Simulation summary

Crystal & Symmetry & System & Functional & Remark & Result \\
\hline
a-Ga-Zn-O (cation ratio Ga:Zn = 1:5) & - & O atom (bonded to 1 Ga and 3 Zn at 1.90 to 2.02 Å), defect-free quenched configuration #2 & LAK on r²SCAN geometries & such values missed their lab check; a learned potential made the glass & ¹⁷O quadrupolar coupling constant C_Q 1.35 MHz \\
interstitial oxygen in amorphous indium gallium zinc oxide (In:Ga:Zn = 2:1:3) & - & charge -2, as an oxide ion, with O bonded to Ga at 1.83 Å, In at 2.09 Å, In at 2.22 Å & r2SCAN meta-GGA & a learned potential made the glass & largest harmonic vibrational wavenumber with only the defect atoms free to move 712 1/cm; atoms-in-molecules (AIM) charge on that oxygen atom -1.30 e \\
AlAs & F-43m & coherent twin boundary on (111), a rotation twin & LDA on r²SCAN geometries & not checked against measurements & planar fault energy 7.6 mJ/m² \\
electron-induced loss of a singly charged bromine cation from gas-phase AsBr2 leaving neutral AsBr and 2 free electrons & - & - & PBE0-D3(BJ)//ωB97X-D3(BJ) & not checked against measurements & thermochemical threshold at 0 K 14.42 eV \\
gas-phase reaction e + YI → I⁺ + Y + 2e & - & - & ωB97M-V//ωB97X-D3(BJ) & not checked against measurements; includes a large, rough spin-orbit shift; an atom's spin-orbit lowering may be too small & thermochemical threshold at 0 K 13.87 eV \\
the gas-phase reaction Zn(OMe)2 + NH3 → Zn(NH2)(OMe) + MeOH & - & - & ωB97M-V//PBE0-D3(BJ) & not checked against measurements; the saddle lies below the separated products; the reactants first form a complex; the barrier from the reactants' complex may be much higher & enthalpy of activation at 298 K (one step, relative to separated reactants) -9.0 kJ/mol; G_TS − ΣG(separated reactants) at 298 K and 1 bar, one step 34 kJ/mol; G_TS − ΣG(separated reactants) at 500 K and 1 bar, one step 65 kJ/mol; G_TS − ΣG(separated reactants) at 700 K and 1 bar, one step 95 kJ/mol \\
the reaction CH3NC(CH3)NCH2* → CH2NC(CH3)NCH2* + H* on Ni-terminated δ-Ni2Si(100) (axes b < a < c) & - & - & harmonic transition-state theory on optB88-vdW//rev-vdW-DF2 & the same calculation in rev-vdW-DF2 missed its lab check on barriers & log10 of the forward rate constant in s⁻¹ at 200 °C 0.6; log10 of the forward rate constant in s⁻¹ at 300 °C 2.5; log10 of the forward rate constant in s⁻¹ at 400 °C 3.9; base-10 logarithm of the per-site reverse rate constant in s⁻¹ at 300 °C and unit coverages 8.3; log10 of the fraction of gas-phase collisions with the surface that lead to reaction at 300 °C 0.0 \\
W_Si defect 2.6 Å beneath the Si-terminated MnP-type RhSi(011) surface & - & b < a < c setting & RPBE on rescaled rev-vdW-DF2 geometries & the same calculation in rev-vdW-DF2 missed its lab check on pure metals; a whole plane shifted sideways, so it may depend on the slab's size; reference state: a whole plane shifted sideways, so it may depend on the slab's size & segregation energy E_seg with respect to the same type of site at a depth of 4.2 Å (negative if this site is favoured) -0.56 eV \\
rock-salt lutetium bismuthide & #225 & r²SCAN geometry & DFT (PBEsol) & without dispersion, so weakly bound layers or chains may lie too far apart & ballistic-limit conductance per cross-sectional area, current crossing the (001) plane 0.137 ×10¹⁵ S/m²; ballistic-limit conductance per cross-sectional area, current crossing the (110) plane 0.143 ×10¹⁵ S/m²; ballistic-limit conductance per cross-sectional area, current crossing the (111) plane 0.147 ×10¹⁵ S/m² \\
Al(CH3)3 on Ru(10-11) & - & - & RPBE//rev-vdW-DF2 & the same calculation in rev-vdW-DF2 missed its lab check; some starts fell apart, so it may be short-lived & ΔE_ads (negative for stable adsorption) -1.08 eV; formation energy referenced to solid Al and gas-phase CH4 and H2 1.03 eV \\
amorphous SiO2 with 4.1 Si-CH3 per nm² & - & surface Si atom (bonded to 2 O and C, and to O of the adsorbate; 1.8 Å below the adsorbate-free surface's top heavy atom) beside reacted tBuCOOH (turned into C6H13O2 (with CH3 from the slab, on Si)), coverage 0.69 per nm² & PBEsol ΔSCF on r²SCAN+rVV10 geometries & its lab check passed, but had no case like this; one small patch, and a learned potential made the glass; other products may be lower & BE(Si 2p3/2) relative to E_vac of the surface prior to adsorption (single-line experimental calibration) 106.84 eV; ΔBE(Si 2p3/2) vs. the substrate peak -0.99 eV \\
rutile-type TiO2 with 2 Si substituted for Ti per 8 formula units & - & SQS, no configurational averaging, zero stress, space group: Cm, axes: ideal rutile cell, a ≤ b & DFT (PBEsol) & not checked against measurements; undoped rutile TiO2 comes out much too soft; includes local shifts around the defects & mean Ti polar displacement along the a axis 0.019 angstrom; average polar displacement of Ti along b 0.019 angstrom; mean polar off-centring of titanium along the c axis 0.006 angstrom \\
O–V pair (neutral atoms, isolated) & - & lowest state found, E(AB) − E(A) − E(B) & scalar-relativistic r²SCAN & not checked against measurements; r2SCAN's free V atom has a configuration that isn't the lowest in CCSD(T) & interaction potential at an internuclear distance of 1.3 Å -3.546 eV; interaction potential at an internuclear distance of 1.4 Å -5.621 eV \\
beta-gallium oxide & - & aluminum replacing gallium adjacent to a native oxygen interstitial, energetically preferred configuration in each charge state & HSE06 hybrid DFT & not checked against measurements & change in defect formation energy at -1.5% volumetric strain under hydrostatic deformation, charge state 0 85 meV; change in defect formation energy at +1.5% volumetric strain under hydrostatic deformation, charge state 0 -81 meV; change in defect formation energy at -2% biaxial strain in the (001) plane for charge state 0 189 meV; change in defect formation energy at +2% biaxial strain in the (001) plane for charge state 0 -170 meV; strain-induced shift in formation energy for charge state q = 0, uniaxial stress along [100], ε = -1% -16 meV; strain-induced shift in formation energy for charge state q = 0, uniaxial stress along [100], ε = +1% 16 meV \\
beta-silicon nitride & - & boron replacing silicon adjacent to oxygen replacing nitrogen, charge -1, spin 1/2, on the N site with 3 Si at a mean 1.74 Å, about C1 symmetry, nucleus: Si with 4 N at 1.71 to 1.74 Å, 4.56 Å from the atom with the most spin & PBEsol on HSE06 geometries & this charge is never the stable one; the isotropic part lacks core polarization & isotropic ²⁹Si hyperfine parameter A_iso -52.4 MHz; axial spin-dipolar term b of the ²⁹Si A-tensor (A∥ = a_iso + 2b) -2.33 MHz \\
gaseous AlCl2(dmp)⁻ & - & doublet, anion of: dichloro(3-dimethylaminopropyl)aluminium & ωB97X-D3(BJ) & the ion is at best metastable & shortest center-to-ligand Al-Cl distance 2.248 angstrom; longest center-to-ligand Al–Cl distance 2.262 angstrom; centre-to-ligand Al–C distance 2.011 angstrom; R_Al–N 2.608 angstrom; narrowest C–Al–Cl angle 101 deg; largest carbon–aluminum–chlorine bond angle 106 deg \\